{"compound": "silicon", "system": "Ti_i, charge 0, spin 1, about C3v symmetry, nucleus: Si with 4 Si at 2.33 to 2.41 Å and 1 Ti at 2.47 Å, 2.47 Å from the atom with the most spin, mean of 3 alike", "method": "PBEsol on HSE06 geometries", "remark": "the ground state is unsure", "net spin on the atom (in its Voronoi cell) [electrons]": 0.044}
{"compound": "3C-silicon carbide", "space_group": "No. 216", "system": "Ag_Si, 3C polytype, charge +1, spin 1, about C3v symmetry, nucleus: Si with 4 C at 1.88 to 1.89 Å, 1.88 Å from the atom with the most spin, mean of 3 alike", "method": "HSE06 hybrid DFT", "net spin on the atom (in its Voronoi cell) [electrons]": 0.003, "net s spin on the atom (in its PAW sphere) [electrons]": -0.002, "net p spin on the atom (in its PAW sphere) [electrons]": -0.005, "net d spin on the atom (in its PAW sphere) [electrons]": 0.007}